Within transition-state theory on RPBE with r2SCAN+rVV10's prefactor, a single W adatom on the Cu_0.75Al_0.25 top layer of Cu(100) (remark: not checked against measurements; the adatom is metastable, as it's lower once it enters or rearranges the surface; probably depends on the cell's size; functionals disagree on its spin; the added element's arrangement is assumed; the prefactor is assumed, and may be tenfold off) is found to have a rate per path of exchange with a surface atom (25 °C) of 1.4e+07 s⁻¹, a rate per path of exchange with a surface atom (100 °C) of 1.6e+08 s⁻¹, a rate per path of exchange with a surface atom (250 °C) of 2.6e+09 s⁻¹ and a rate per path of exchange with a surface atom (400 °C) of 1.2e+10 s⁻¹.